- SrBi2SnO6 in R3, neutral O interstitial, 30-atom cell, from the pure elements: r2SCAN meta-GGA formation energy 0.72 eV
- ordered Mg0.5Cd0.5Se0.25Te0.75 in R3m, vanadium on the Cd site (next to 4 Te), sublattice concentration 1/8: r²SCAN+rVV10 (remark: doubtful: the run may have ended in a false, metastable or unconverged electronic or spin state) M_tot per cell 2.926 μB, largest single-site spin moment (m_max) 2.566 μB
- MgAg5Ga6 in C2/m: r²SCAN-L density of states N(E) averaged over approximately E_F ± 0.4 eV 0.334 states/eV per atom
- BaPd2SnSb in P4/nmm: r2SCAN meta-GGA V/N 24.4 Å³/atom